Calculated properties

| Crystal | Symmetry | System | Theory | Formation energy [eV per atom] | experiment |
|---|---|---|---|---|---|
| Sc₂Ag₂Cu₂CdIn | P4̄m2 | - | DFT (LDA) | -0.32 | - |
| La4ZnAg2Ga | R-3m | R-3m order with 50% unlike pairs | PET-OMAD-S (machine-learned potential) | -0.43 | - |
| Bi₄Sb₂S₉ | Cm | - | r²SCAN+D3(BJ) | -0.41 | - |
| Rb₃VTe₄ | I4̄3m | - | PET-OMAD-S (machine-learned potential) | -0.66 | - |
| NiSi₂ (nickel disilicide) | Pnnm | - | N12 | -0.40 | NiSi2 (Fm-3m): formation enthalpy -86.5 kJ/mol (298 K) |
| NbTaC₂ | P3m1 | - | DFT (r2SCAN) | -0.20 | - |
| LuScH2Br4 | P-6 | - | r²SCAN+D3(BJ) | -1.74 | - |
| LaIn2 | P6/mmm | - | MACE-MPA-0 (machine-learned potential) | -0.52 | - |